amorphous phase of TeO₂, reaction Te-O + H2O → Te-OH + H-O of one molecule with one Te-O bond, at the top of the barrier, for one 2.13 Å bond picked for a low TS, first shell of attacked Te: 4 O, of leaving O: 2 Te, angle at that O: 112°
functional: r²SCAN+rVV10
remark: a learned potential made the glass; a higher saddle may lie on the way
Bader charge of the attacked Te: 2.30 e
Bader charge of the leaving O: -1.20 e
Bader charge of the molecule's O: -1.25 e
Bader charge of the transferred H: 0.65 e